Computed values

* cubic Mg₃Y (Pm3̄m, #221): MS1 DOS within ~0.2 eV of EF 0.755 states/eV per atom, average electron speed at the Fermi level 5.208 10⁵ m/s, directionally averaged bare plasma frequency 5.035 eV, mean ρ0 × λ over crystal directions 11.75 10⁻¹⁶ Ω m²
* monoclinic ClSeV (C2/m, #12), cell parameters taken from VSCl: r2SCAN+D3(BJ) maximum site-projected spin moment 1.928 μB
* hexagonal Ir₆TaW (P6̄m2, #187): DFT (PBEsol) DOS within ~0.2 eV of EF 0.425 states/eV per atom, polycrystalline shear modulus in the Voigt-Reuss-Hill approximation 215.2 GPa, modulus of elasticity (Hill average) 541.2 GPa, c11 668.8 GPa, c12 212.1 GPa, c13 215.6 GPa
* hexagonal B₆MoZr₂ (P6/mmm, #191): SevenNet-0 (machine-learned potential) lowest zone-center optical phonon frequency (negative if imaginary) 155.3 1/cm